DFT results

- monoclinic zirconia, Cl<sub>O</sub>, charge +2, spin 1/2, on the O site with 3 Zr at a mean 2.09 Å, about C1 symmetry, nucleus: Zr with 7 O at 2.06 to 2.30 Å and 1 Cl at 2.95 Å, 2.19 Å from the atom with the most spin: r²SCAN on HSE06 geometries (remark: this charge is never the stable one) quadrupole coupling eQVzz/h of ⁹¹Zr -31.7 MHz, net spin on the atom (in its Voronoi cell) -0.010 electrons
- HZO (Pc), V<sub>Zr</sub>, polar orthorhombic phase, Hf and Zr in alternate (001) planes, charge -3, spin 1/2, about C1 symmetry, nucleus: Zr with 7 O at 2.01 to 2.28 Å, 2.13 Å from the atom with the most spin: DD-PBE0 on HSE06 geometries (remark: this charge is never the stable one) quadrupole coupling eQVzz/h of ⁹¹Zr 28.9 MHz, net spin on the atom (in its Voronoi cell) -0.012 electrons